zinc palladium bromide (Zn2PdBr6) (C2/m) by optB86b-vdW → computed Eg 1.28 eV
AcBiOF4 (P3m1) by HSE → computed Eg 6.46 eV
strontium iridium oxide (SrIr2O5) (P4_2/mnm) by r²SCAN+rVV10 → computed Eg 0.00 eV
Mn2Fe2AlB4 (Immm) by r²SCAN → computed Eg 0.00 eV
SrLa2Re4O12 (Pm) by r²SCANh → computed Eg 2.16 eV
Sc3AsO6 (P2_1/c) by r²SCAN+rVV10 → computed Eg 3.50 eV
lithium iron selenide (LiFeSe2) (P1) by HSE → computed Eg 1.90 eV
titanium osmium rhenium oxide (Ti3OsReO10) (P-42_1m) by r²SCAN+U → computed Eg 0.00 eV
palladium arsenide (Pd5As3) (Cmc2_1) by r²SCAN+rVV10 → computed Eg 0.00 eV [experimental value: Pd5As3 (phase not stated): band gap = 0 eV (a metal, no gap)]
SrCO3 (P-62m) by DD-RSH-CAM with spin-orbit coupling → computed Eg 8.09 eV
MgCrC2O6 (C2/m) by HSE06+D3 → computed Eg 3.36 eV
MgGe2O5 (P-1), no spin by r²SCAN+U → computed Eg 3.49 eV
zinc tin selenide (Zn3SnSe5) (Pmma) by r²SCAN+rVV10 → computed Eg 0.08 eV
Ti-Tc-Al compound Ti2TcAl (Fm-3m) by r²SCAN → computed Eg 0.00 eV
aluminum niobium nitride (AlNbN2) (P6_3/mmc) by r²SCAN → computed Eg 1.07 eV
Mg4Co8Si16O39ClF9 (P1) by r²SCAN+U+rVV10 → computed Eg 3.47 eV
La-Fe-Sn compound La2Fe3Sn5 (P2) by r²SCAN → computed Eg 0.00 eV
nickel titanium nitride (NiTi7N8) (Fm-3m) by r²SCAN → computed Eg 0.00 eV
ruthenium aluminum silicide (RuAl2Si) (P2_1/c) by r²SCAN → computed Eg 0.00 eV
CoV2N3 (Amm2) by GGA-PBEsol → computed Eg 0.00 eV
ScTaMn4 (F-43m) by DFT-LDA → computed Eg 0.00 eV
barium titanium selenide (BaTi2Se5) (P2_1/m) by r²SCAN → computed Eg 0.00 eV
Sr3Fe3N5 (P-1) by HSE → computed Eg 2.11 eV
Rb7K2Pt2C4I5 (P2_1/m) by r²SCAN+rVV10 → computed Eg 1.04 eV